Compound, Symmetry, Case, Theory, net spin moment [μB/atom], measured
TiZn₂, Fd3̄m, started as Fd-3m, GGA-PBE, 0.37, -
Sn₂V, P6₄22, "+3.6% uniaxial strain along [0001], other dimensions held", GGA-PBEsol, 0.25, -
Ba3Gd2Al5Sn, P-6m2, -, PBE+U, 1.38, -
Cd₆Mo, Fm3̄m, -, GGA-PBEsol, 0.02, -
rock-salt AsTb, -, -0.75% biaxial strain in the (001) plane, GGA-PBEsol, 2.99, -
Co3NiCu3In, P-6m2, -, GGA-PBEsol, 0.62, -
KMnSe₂, C2/c, -, GGA-PBEsol, 0.00, -
Ce2CoZrO6, Fm-3m, -, HSE, 0.29, -
CoAgAl2, P4/mmm, -, WC, 0.12, -
fcc Ni, -, -0.5% biaxial strain in the (111) plane, r²SCAN, 0.72, "unstrained Ni (fcc, Fm-3m): saturation moment per atom 0.604 μB"
Co₃Fe₅NiPt, Amm2, -1% biaxial strain in the (001) plane, GGA-PBEsol, 1.81, -
ordered CrS₀.₅Se₀.₅, P3m1, -, HSE, 2.00, -